First-principles data

[r2SCAN+D4] YGeTe [P-3m1, No. 164]: theoretical density = 5.52 g/cm3, E_compound − E_competing phases = 218 meV per atom, density of states at the Fermi level = 0.19 per eV per atom
[r2SCAN] SrYAgTe3 [Pnma]: theoretical density = 5.90 g/cm3, cohesive energy = 4.02 eV/atom
[r2SCAN+rVV10] Cd₂Zn₂PSe₂Br [Pc, No. 7]: theoretical density = 5.08 g/cm3, E_compound − E_competing phases = 34 meV per atom, cohesive energy = 2.68 eV/atom
[r2SCAN] Fe-Ir-Ga compound Fe₃Ir₂Ga [Immm, No. 71]: theoretical density = 13.14 g/cm3, E_compound − E_competing phases = 9 meV per atom, cohesive energy = 5.45 eV/atom, density of states at the Fermi level = 0.41 per eV per atom
[r2SCAN+rVV10] LuSbBr₃ [P-3, No. 147]: theoretical density = 5.24 g/cm3, E_compound − E_competing phases = 19 meV per atom, cohesive energy = 3.97 eV/atom
[r2SCAN] cobalt nickel boride (CoNiB₂) [Amm2, No. 38]: theoretical density = 7.40 g/cm3, E_compound − E_competing phases = 17 meV per atom, cohesive energy = 5.67 eV/atom, density of states at the Fermi level = 0.26 per eV per atom
[r2SCAN] nickel cadmium boride (Ni₃CdB₂) [C2/m, No. 12]: theoretical density = 8.47 g/cm3, E_compound − E_competing phases = 51 meV per atom, cohesive energy = 4.75 eV/atom, density of states at the Fermi level = 0.37 per eV per atom
[r2SCAN] LuCuZnSe3 [R3m]: theoretical density = 6.66 g/cm3, E_compound − E_competing phases = 18 meV per atom, cohesive energy = 4.05 eV/atom
[r2SCAN+rVV10] TcB₆O₁₂ [P-1, No. 2]: theoretical density = 3.08 g/cm3, E_compound − E_competing phases = 115 meV per atom, cohesive energy = 6.37 eV/atom
[r2SCAN] Ta-Os-Ga compound Ta₂Os₅Ga₂ [Cmcm, No. 63]: theoretical density = 18.04 g/cm3, E_compound − E_competing phases = 148 meV per atom, cohesive energy = 7.11 eV/atom, density of states at the Fermi level = 0.26 per eV per atom
[r2SCANh] Cu₁₄Hg₆CdIn₁₃BS₃₅ [P1, No. 1]: theoretical density = 5.31 g/cm3, E_compound − E_competing phases = 28 meV per atom
[r2SCAN] BeAl2SnN4 [Cm]: theoretical density = 4.61 g/cm3, E_compound − E_competing phases = 45 meV per atom, cohesive energy = 5.20 eV/atom